Calculated properties

[SCAN] L12 AuCu3 (Pm-3m) (remark: doubtful): Fermi velocity averaged over the Fermi surface = 8.654 10⁵ m/s
[DFT-LDA] CsCl-type BePd (remark: doubtful): Fermi velocity averaged over the Fermi surface = 6.075 10⁵ m/s
[r²SCAN] Ag (silver): Fermi velocity averaged over the Fermi surface = 14.69 10⁵ m/s, orientationally averaged unscreened plasma frequency = 9.341 eV, orientation-averaged ρλ product = 8.502 10⁻¹⁶ Ω m²; vs experiment: plasma energy 9.02 eV (Drude fit to optical data)
[GGA-PBE] Ga (gallium) (Cmce), at 5 GPa (remark: doubtful): Fermi velocity averaged over the Fermi surface = 7.949 10⁵ m/s
[DFT-LDA] L12 TiPd3 (Pm-3m), +0.8% uniaxial strain along [001]: Fermi velocity averaged over the Fermi surface = 2.589 10⁵ m/s, strain energy = 0.548 meV atom⁻¹, uniaxial stress (+ tensile, − compressive) = 1.628 GPa
[GGA-PBEsol] beta-cobalt aluminide, +2.25% uniaxial strain along [110] (remark: doubtful): Fermi velocity averaged over the Fermi surface = 2.878 10⁵ m/s
[optB88-vdW] AgAl2Cu (P3m1): Fermi velocity averaged over the Fermi surface = 8.885 10⁵ m/s
[LAK] hcp Mg (P63/mmc), at 1 GPa: Fermi velocity averaged over the Fermi surface = 10.47 10⁵ m/s
[optB86b-vdW] YGa2 (P6/mmm), -2.25% biaxial strain in the (11-20) plane, other dimensions held: Fermi velocity averaged over the Fermi surface = 6.336 10⁵ m/s
[AM05] hexagonal close-packed rhenium, -2.4% biaxial strain in the (0001) plane (remark: doubtful): Fermi velocity averaged over the Fermi surface = 5.964 10⁵ m/s
[r²SCAN] AlCu (Pmma) (remark: doubtful): Fermi velocity averaged over the Fermi surface = 7.857 10⁵ m/s
[GGA-PBEsol] Ti2CuGa (P4/mmm) (remark: doubtful): Fermi velocity averaged over the Fermi surface = 2.765 10⁵ m/s
[GGA-PBEsol] AlInNSb (R3m), on the lattice of InGaNSb (remark: doubtful): Fermi velocity averaged over the Fermi surface = 4.154 10⁵ m/s, ρλ along the c-axis = 57.26 10⁻¹⁶ Ω m²
[AM05] HfBr2 (hafnium dibromide) (Fm-3m) (remark: doubtful): Fermi velocity averaged over the Fermi surface = 2.117 10⁵ m/s
[PW91] NiAs-type nickel selenide (remark: doubtful): Fermi velocity averaged over the Fermi surface = 4.401 10⁵ m/s
[WC] Al2CuRh (P3m1): Fermi velocity averaged over the Fermi surface = 5.611 10⁵ m/s
[DFT-LDA] D022 VAl3 (I4/mmm), -2.4% uniaxial strain along [110], other dimensions held: Fermi velocity averaged over the Fermi surface = 2.155 10⁵ m/s
[GGA-PBEsol] CsCl-type CuPd, -1% uniaxial strain along [110]: Fermi velocity averaged over the Fermi surface = 3.675 10⁵ m/s, orientationally averaged unscreened plasma frequency = 6.018 eV, orientation-averaged ρλ product = 8.407 10⁻¹⁶ Ω m², strain energy = 0.521 meV atom⁻¹, uniaxial stress (+ tensile, − compressive) = -1.202 GPa
[GGA-PBEsol] C2SiTa (P-6m2) (remark: doubtful): Fermi velocity averaged over the Fermi surface = 5.355 10⁵ m/s
[r2SCAN+D3(BJ)] CuInSn2 (P-6m2) (remark: doubtful): Fermi velocity averaged over the Fermi surface = 11.01 10⁵ m/s
[GGA-PBE] PtSi (Pmma) (remark: doubtful): Fermi velocity averaged over the Fermi surface = 6.429 10⁵ m/s
[GGA-PBE] AgAlCu2 (P-6m2), on the lattice of AgCu2Sn (remark: doubtful): Fermi velocity averaged over the Fermi surface = 9.309 10⁵ m/s
[GGA-PBE] AgCu2Ru (P4/mmm) (remark: doubtful): Fermi velocity averaged over the Fermi surface = 4.254 10⁵ m/s
[revPBE] AlMoNbTi (F-43m): Fermi velocity averaged over the Fermi surface = 2.274 10⁵ m/s
[WC] CuAl2 (P4/mmm) (remark: doubtful): Fermi velocity averaged over the Fermi surface = 10.24 10⁵ m/s
[WC] WC-type zirconium monotelluride: Fermi velocity averaged over the Fermi surface = 2.805 10⁵ m/s
[r²SCAN] L12 GeNi3 (Pm-3m), at 8 GPa: Fermi velocity averaged over the Fermi surface = 1.737 10⁵ m/s, orientationally averaged unscreened plasma frequency = 1.966 eV, orientation-averaged ρλ product = 23.13 10⁻¹⁶ Ω m²
[DFT-LDA] HfN2Ti (P-6m2) (remark: doubtful): Fermi velocity averaged over the Fermi surface = 4.260 10⁵ m/s
[PW91] NbCu (P63/mmc): Fermi velocity averaged over the Fermi surface = 2.626 10⁵ m/s
[PBEsol+D3(BJ)] α′-Ag3In (Pm-3m), -0.5% biaxial strain in the (001) plane: Fermi velocity averaged over the Fermi surface = 12.48 10⁵ m/s
[GGA-PBE] AlLaSi (P-6m2), on the lattice of SrAlSi: Fermi velocity averaged over the Fermi surface = 4.206 10⁵ m/s
[GGA-PBE] L12-ordered CuPt3: Fermi velocity averaged over the Fermi surface = 3.865 10⁵ m/s